Computed values

At the r²SCAN level, the plutonium osmium boride PuOs3B2 in P6/mmm shows a volume-specific absorption cross-section σ_abs/V of a small sphere in H₂O (400–700 nm) of 13 μm²/μm³ and a volume-specific absorption cross-section σ_abs/V of a small sphere in H₂O (700–1350 nm) of 4.9 μm²/μm³.
At the r²SCAN level, Sr2Rh3ZnSb4 in P-4m2 shows a volume-specific absorption cross-section σ_abs/V of a small sphere in H₂O (400–700 nm) of 26 μm²/μm³ and a volume-specific absorption cross-section σ_abs/V of a small sphere in H₂O (700–1350 nm) of 7.9 μm²/μm³.
At the r²SCAN level, WNiIr2 intermetallic in Pmmm shows a volume-specific absorption cross-section σ_abs/V of a small sphere in H₂O (400–700 nm) of 8.1 μm²/μm³ and a volume-specific absorption cross-section σ_abs/V of a small sphere in H₂O (700–1350 nm) of 3.3 μm²/μm³.
At the r²SCAN level, W5Mo intermetallic in Cmmm shows a volume-specific absorption cross-section σ_abs/V of a small sphere in H₂O (400–700 nm) of 10 μm²/μm³ and a volume-specific absorption cross-section σ_abs/V of a small sphere in H₂O (700–1350 nm) of 5.5 μm²/μm³.
At the r²SCAN level, the vanadium molybdenum boride VMo2B2 in Cmmm shows a volume-specific absorption cross-section σ_abs/V of a small sphere in H₂O (400–700 nm) of 11 μm²/μm³ and a volume-specific absorption cross-section σ_abs/V of a small sphere in H₂O (700–1350 nm) of 4.4 μm²/μm³.
According to r²SCAN, PtRh2S4 in Fd-3m has a volume-specific absorption cross-section σ_abs/V of a small sphere in H₂O (400–700 nm) of 13 μm²/μm³ and a volume-specific absorption cross-section σ_abs/V of a small sphere in H₂O (700–1350 nm) of 6.1 μm²/μm³.
According to r²SCAN, CoNiGa2 intermetallic in Cmcm has a volume-specific absorption cross-section σ_abs/V of a small sphere in H₂O (400–700 nm) of 19 μm²/μm³ and a volume-specific absorption cross-section σ_abs/V of a small sphere in H₂O (700–1350 nm) of 8.7 μm²/μm³.
At the r²SCAN level, the yttrium iridium palladium germanide Y2Ir3PdGe4 in P-4m2 shows a volume-specific absorption cross-section σ_abs/V of a small sphere in H₂O (400–700 nm) of 22 μm²/μm³ and a volume-specific absorption cross-section σ_abs/V of a small sphere in H₂O (700–1350 nm) of 5.3 μm²/μm³.
At the r²SCAN level, the strontium rhodium antimonide SrRh2Sb2 in C2/m shows a volume-specific absorption cross-section σ_abs/V of a small sphere in H₂O (400–700 nm) of 20 μm²/μm³ and a volume-specific absorption cross-section σ_abs/V of a small sphere in H₂O (700–1350 nm) of 7.2 μm²/μm³.
According to r²SCAN, CSiZr3 in Cmcm has a volume-specific absorption cross-section σ_abs/V of a small sphere in H₂O (400–700 nm) of 14 μm²/μm³ and a volume-specific absorption cross-section σ_abs/V of a small sphere in H₂O (700–1350 nm) of 7.0 μm²/μm³.
At the r²SCAN level, LaCoC2 in P41 shows a volume-specific absorption cross-section σ_abs/V of a small sphere in H₂O (400–700 nm) of 15 μm²/μm³ and a volume-specific absorption cross-section σ_abs/V of a small sphere in H₂O (700–1350 nm) of 3.6 μm²/μm³.
At the r²SCAN level, HfRhPtIn intermetallic in I-4m2 shows a volume-specific absorption cross-section σ_abs/V of a small sphere in H₂O (400–700 nm) of 11 μm²/μm³ and a volume-specific absorption cross-section σ_abs/V of a small sphere in H₂O (700–1350 nm) of 3.9 μm²/μm³.